With DFT-PBEsol, we obtain for a (11-20) slab of ordered HfAs0.5P0.5 (R3m, rhombohedral) (film 10.9 angstroms in thickness) a density of electronic states g(E) within roughly 0.2 eV on either side of the Fermi level of 0.464 states/eV per atom.

With mTASK, we obtain for V_Be^{0} (site 1 of 2) in Be2H3BO5 (P1, triclinic) (periodic cell with 33 atoms) a net spin magnetisation per cell of 2 μ_B and a largest single-site spin moment (m_max) of 0.490 μ_B.